Simulation summary

Y2ScGa9 (P4/mmm, no. 123), neutral V_Ga (site 3 of 4), 48-atom cell, from the pure elements | DFT-r2SCAN | defect formation energy 0.70 eV
Ti4InSbN2 (P-6m2) | DFT-PBEsol | elastic constant C33 253.2 GPa | elastic constant C44 92.84 GPa | Poisson's ratio (Hill average) 0.300 | longitudinal speed of sound in a polycrystal 6.019 km/s | transverse speed of sound in a polycrystal 3.219 km/s | elastic Debye temperature 442.2 K
perovskite LuGaO3, (100) facet, 8.3 Å film | HISS (remark: doubtful: it includes the strain energy of another functional's geometry) | surface energy 1.50 J/m²
TiPd2In (P6_3/mmc, no. 194), (10-10) facet, 7.6 Å film | DFT-PBEsol | surface energy 1.80 J/m²